Calculated properties

crystal  space group  system  functional  remark  result
ordered Sc0.5Al0.5N  No. 26  Mg at the Al position (MgAl)  r²SCAN with HSE06 band edges  -  number of unpaired electrons in the +2 charge state 1; number of unpaired electrons in the +1 charge state 0.00; number of unpaired electrons in the -1 charge state 0.00
MgV2O4  No. 88  (110) slab, terminated by a half-occupied layer of Mg, with V2O4, pattern: 1 of 2 that end so beneath, from the bulk band edges  r²SCAN+U  -  EA 2.8 eV
Sc4In2O  No. 139  (101) slab, terminated by a half-occupied layer of ScO, with Sc beneath  r2SCAN  -  E_surf 1.4 J/m²
HfO2  Pca21  N on O's site next to Si on Hf's site  PBE0  some electrons of N_O–Si_Hf(-3) may be the host's own; N_O–Si_Hf(-6) may not be converged; some electrons of N_O–Si_Hf(-6) may be the host's own  (3-/6-) defect level above the top of the valence band 6.19 eV